formula; space group; functional; volume [Å³ per atom]
TaNb2; Fmmm; PBE; 18.2